crystal	symmetry	system	functional	remark	result	lab value
La2PtPdP2	No. 38	-	MACE-MPA-0 (machine-learned potential)	-	volume per atom 21.3 Å^3/atom	-
InSbO3(11-20)	No. 160	5.9 Å film	DFT-HSE06	doubtful: the cells may differ in a second way, such as a distortion that only some of them made, so their differences needn't come from the stated change	computed Eg 4.10 eV	-
TaW3SSe7	No. 8	neutral vacancy on the tungsten sublattice (V(W)) (next to 2 S and 4 Se), 24-atom cell	EV93	doubtful: the average over energy may be far from the value at the Fermi level itself, and can even change the other way	D(E) averaged from about 0.4 eV below to about 0.4 eV above EF 0.399 states/eV per atom	-
1T-titanium disulfide	-	lanthanum on the titanium site (La(Ti)), 1 in 9	MS1	-	computed widest gap in the density of states around EF 0.561 eV; computed ε(lowest unoccupied) − ε(highest occupied) 0.000 eV	undoped TiS2 (1T, P-3m1): band gap = 0.17 eV
MgCd4BeS3Te3	Cm	-	DFT-PBEsol	-	orientationally averaged effective hole mass (harmonic average) 0.588 m_e; median photon energy hν for optical transitions 4.750 eV; excess enthalpy over a mechanical mixture of Cm Cd5BeS3Te3 and Cm Mg5BeS3Te3 1.215 meV per atom	-
Ca2LaGa6	No. 162	neutral vacancy on the gallium sublattice (V(Ga)), 54-atom cell	DFT-HSE06	-	D(E) averaged from about 0.4 eV below to about 0.4 eV above EF 0.397 states/eV per atom	-
MgZnGa(11-20)	No. 187	10.8 Å film	DFT-r2SCAN	-	vacuum work function 4.30 eV	-
CaCu2Al	No. 160	-	rev-vdW-DF2	doubtful: it includes the strain energy of another functional's geometry	formation enthalpy -0.18 eV atom⁻¹	-
AgCu7	No. 10	lithium on the copper site (Li(Cu)) (site 5 of 5), 1 in 28	BEEF-vdW	-	D(E) averaged from about 0.4 eV below to about 0.4 eV above EF 0.282 states/eV per atom	-
CrAl4	I4/m	(001) surface, 10.3 Å film	r2SCAN+SOC	doubtful	vacuum work function 4.50 eV	-
Cu2HgGeS2Se2(110)	No. 42	5.6 Å film	DFT-r2SCAN	-	E_surf 0.37 J/m^2	-
MoN (molybdenum mononitride)	No. 194	gold on the molybdenum site (Au(Mo)) (site 2 of 2), 1 in 16	DFT-r2SCAN	-	length of lattice vector a 2.868 Å; unit cell dimension c 11.45 Å; mean dopant–neighbour distance over the 6 closest atoms 2.375 Å; relative variation of the volume per atom 2.080 %	-